| Compound | Symmetry | Method | Modulus of elasticity in shear [GPa] | Elastic modulus (E) [GPa] |
|---|---|---|---|---|
| triclinic BiNiO3 | - | r²SCAN+U | 66 | 170 |
| intermetallic ZrTi2Al | Amm2, orthorhombic | DFT-r2SCAN | 54 | 137 |
| calcium cadmium oxide CaCdO2 | R-3m, rhombohedral | r²SCAN+rVV10 | 62 | 162 |
| lithium titanium niobium oxide Li7Ti7Nb5O30 | P3, trigonal | r²SCAN+rVV10 | 67 | 171 |
| intermetallic La2Cu2Ga | Immm, orthorhombic | DFT-r2SCAN | 19 | 51 |
| CdGa2SnAs4 | I-42m | r²SCAN+rVV10 | 34 | 87 |
| orthorhombic La2CoO4 | - | DFT-r2SCAN | 61 | 160 |
| scandium platinum silicide Sc2Pt3Si5 | Ibam, orthorhombic | DFT-r2SCAN | 50 | 137 |
| hafnium zinc nitride Hf3Zn3N | Fd-3m, cubic | DFT-PBEsol | 91 | 227 |
| dysprosium zirconium antimonide DyZrSb | I4/mmm, tetragonal | DFT-r2SCAN | 46 | 115 |
| cesium zinc zirconium selenide Cs2ZnZrSe4 | Fddd, orthorhombic | DFT-r2SCAN | 7 | 17 |
| zirconium molybdenum nitride ZrMoN2 | Pnma, orthorhombic | DFT-r2SCAN | 161 | 407 |
| lanthanum tungsten oxide La2W19O57 | P-1, triclinic | DFT-r2SCAN | 119 | 306 |
| zirconium aluminum telluride Zr6AlTe2 | P-62m, hexagonal | DFT-r2SCAN | 49 | 129 |
| Zr2IrZn | Fm-3m | DFT-r2SCAN | 20 | 58 |
| intermetallic La12Ni6Hg | Im-3, cubic | r²SCAN+rVV10 | 14 | 37 |
| ZnAlON | Pna2_1, orthorhombic | DFT-r2SCAN | 79 | 204 |
| CoNi2Bi2S2 | C2/m | DFT-r2SCAN | 25 | 66 |
| magnesium mercury sulfide Mg3HgS4 | P-43m, cubic | r²SCAN+rVV10 | 19 | 50 |
| MoBe16Sn7Ge8As32 | P-4, tetragonal | DFT-r2SCAN | 50 | 122 |
| gadolinium manganese aluminum silicide Gd2MnAl4Si2 | I4/mmm, tetragonal | DFT-r2SCAN | 59 | 144 |
| Hf6MnRu5 | Immm | DFT-r2SCAN | 106 | 270 |
| rubidium iron oxide Rb3FeO3 | C2/m, monoclinic | r²SCAN+U | 15 | 41 |
| CaZrGeO5 | P-1, triclinic | DFT-r2SCAN | 59 | 150 |
| Cd4ZnSe5 | R3m | r²SCAN+rVV10 | 16 | 44 |
| scandium chromium oxide ScCrO3 | R-3, rhombohedral | DFT-r2SCAN | 94 | 244 |
| Tl2Se2S | P2_1/c, monoclinic | r²SCAN+rVV10 | 10 | 25 |
| titanium tin antimonide TiSnSb | Fddd, orthorhombic | DFT-PBEsol | 57 | 143 |
| Nb2CAs MAX phase | P63/mmc | r²SCAN+rVV10 | 134 | 333 |
| orthorhombic LuFeO3 | - | DFT-r2SCAN | 89 | 232 |
| barium vanadium oxide Ba3V2O7 | I4/mmm, tetragonal | r²SCAN+U | 61 | 155 |
| intermetallic CaPd2Au4 | I4/mmm, tetragonal | DFT-r2SCAN | 34 | 94 |